compound, system, theory, remark, result
amorphous SiO2 with 4.1 OH per nm², "reaction O-H* + Ru(chd)(CO)3 → O-Ru(CO)3(chd·H)* (Ru(chd)(CO)3 = tricarbonyl(1,3-cyclohexadiene)ruthenium) at a full inhibitor layer of acetic acid (bound by AcOH + OH* → C2H3O2* + H2O; 3.4 per nm²), less one molecule per cell,, 1.45 nm² cell, gas at 10 Pa", transition-state theory on r²SCAN+rVV10, "not checked against measurements; an unconfirmed saddle; one patch of a glass that a learned potential made; the product can fall back, so it assumes a further step that takes 1 s; the slab has a lower form; with estimated vibrations", "log10 of the net rate per site in s⁻¹ at 150 °C, ignoring competing reactions -16.0; log10 of the net rate per site in s⁻¹ at 250 °C, ignoring competing reactions -15.9; log10 of the net rate per site in s⁻¹ at 350 °C, ignoring competing reactions -15.8"
(11-20) 180° domain wall in wurtzite ZnO, "armchair inversion domain wall, biaxial strain of -3% normal to the polar axis", r²SCAN+rVV10, -, average bond length of Zn in the domain interior 1.948 angstrom; Zn mean bond length (domain wall) 1.944 angstrom; mean bond length lav of Zn at the top of the barrier to domain-wall motion 1.940 angstrom
metal-insulator-metal stack of amorphous HfO2 and amorphous SiO2 with TiN(001) electrodes (oxygen excess of 1.7 nm⁻²), "Al on Hf's site (2.4 Å into the amorphous HfO2 from the electrode's outer plane; nearest its centre are Al at 0.0 Å, O at 1.8 Å and O at 1.9 Å) in a stack", PBEsol on r²SCAN geometries, atoms' shifts narrowly missed their lab check; one small model of the interface; includes a wider rearrangement of the stack, "initial-state Hf 4f BE shift due to the defect for the atom with the higher of 2 distinct values 3.1 Å from its center -0.02 eV; defect-induced initial-state Hf 4f core-level shift for one atom 3.2 Å from the defect center -0.24 eV; defect-induced ΔEB(Ti 2p) (initial state, one atom 3.2 Å from the defect center, 3rd highest of 3 distinct values there) -0.06 eV; initial-state Ti 2p binding-energy shift caused by the defect (mean over 2 atoms 3.2 Å from the defect's centre, the 2nd highest in value of 3 sorts there) 0.03 eV; initial-state Ti 2p BE shift due to the defect for the atom with the highest of 3 distinct values 3.2 Å from its center 0.13 eV; defect-induced initial-state O 1s core-level shift for one atom 3.2 Å from the defect center -0.54 eV"
Ir(acac)(CO)2 adsorbed on Al/Ir-terminated IrAl(110), acac: acetylacetonate, rev-vdW-DF2, -, "adsorption-induced change in zero-point energy -0.02 eV; net Bader charge of the adsorbate -0.77 e; work-function difference between the surface with and without the adsorbate, one adsorbate per 1.79 nm² -0.39 eV; maximum harmonic vibrational wavenumber of the adsorbate 3116 1/cm"
O-deficient orthorhombic Pca2_1 HfO2 with uncompensated vacancies on 1.56% of the O sites, "+2% biaxially strained (111) film, modeled with a cell of Hf32O63", r2SCAN, not checked against measurements, a-axis length 5.292 angstrom; unit-cell dimension along the b axis 5.073 angstrom; unit-cell edge c 5.084 angstrom
first intermediate in the aqueous cleavage of the Si-N bond of Si(NH2)F2-NH2 (a cluster model of silicon nitride) by HF with H3O⁺, "3 further explicit waters, etchant at 1 mol/L, its parts already together, associative path; at this point: adduct", B3LYP-D4/C-PCM, -, Si–N_LG distance (LG: leaving group) 1.736 angstrom
gaseous CoCl2(NHMe2), name: dichloro(dimethylamine)cobalt, ωB97X-D3(BJ), -, central atom–ligand distance d(Co–Cl) 2.167 angstrom; R_Co–N 2.071 angstrom; ∠Cl–Co–Cl 153 degrees; minimum Cl-Co-N angle 103 degrees; largest ∠Cl–Co–N 104 degrees
beta-Si3N4, "tin replacing silicon, uncharged defects, mean over crystal directions", r²SCAN + T-matrix and Boltzmann transport, "this method missed its lab check; may not be converged in the phonon mesh; rough, as it's largely extrapolated to long waves; this method makes the pure crystal's conductivity far too high", lattice thermal conductivity at 300 K for a defect concentration of 1 × 10²¹ cm⁻³ 23.6 W/(m·K)